Simulation summary

thermal ALD of Ru on Ru(10-11) from RuCp2, then O2, then H2, doses: 10 Pa for 2 s then 100 Pa for 10 s then 100 Pa for 10 s, with 5 s purges by a mean-field microkinetic model on optB88-vdW//rev-vdW-DF2 (worse than guessing on published processes) (remark: this model missed its lab check; the model has no sink for the precursor's carbon, so any that stays limits growth; self-limited growth) → net Ru GPC at 200 °C 0.44 atoms/nm², net Ru GPC at 300 °C 1.8 atoms/nm², net Ru GPC at 400 °C 1.9 atoms/nm²